First-principles data

## W substituting for Si at the coherent interface of C54 TiSi2(001) with O-terminated α-quartz SiO2(0001), most stable site, one solute atom per 0.59 nm², matched at 1:1 surface cells, rotated by 0.1°, SiO2 strained by -2.9% and -3.4%, with a the shortest axis and c the longest
r2SCAN results
remark: an idealized interface, with no sites tried inside the SiO2; may not be fully relaxed
shortest W-Si distance from the solute: 2.41 Å
shortest W-Ti distance from the solute: 2.67 Å
Voronoi volume of the W solute: 14.4 Å³